DFT results

crystal; space group; system; method; remark; result
AlAs3BGa(010) surface; #8; t_film = 3.8 Å; DFT-HSE06; -; conduction band minimum below the vacuum level 3.5 eV
scandium(III) sulfide(010) surface; #15; t_film = 21.7 Å; WC; doubtful: it includes the strain energy of another functional's geometry; specific surface energy 0.5 J/m^2
CaMg2Y3; #123; -; r2SCAN+SOC; -; density of electronic states g(E) within roughly 0.2 eV on either side of the Fermi level 1.164 states/eV per atom
At4Au2Zn(101) surface; #121; t_film = 5.7 Å; DFT-r2SCAN; -; conduction band minimum below the vacuum level 2.9 eV
FrScSe2; P63/mmc; -; DFT-PBEsol; -; effective mass of electrons 0.51 mₑ
α-tin monosulfide; #62; arsenic on the tin site, 1-in-16 replacement; DFT-r2SCAN; doubtful; ΔE_sub 1.8 eV
AsBa2; -; (100) surface slab, slab thickness of about 10 Å; DFT-PBEsol; -; "lattice constant a 4.904 angstrom; cell length b 17.80 angstrom; average nearest-neighbor distance 3.259 angstrom; thickness t measured between outermost atomic centres 9.167 angstrom"
Al2InTi3; #123; molybdenum on the titanium site (next to 8 Al and 4 Ti), 1-in-12 replacement; DFT (LDA); doubtful: it includes the strain energy of another functional's geometry; ΔE_sub 0.5 eV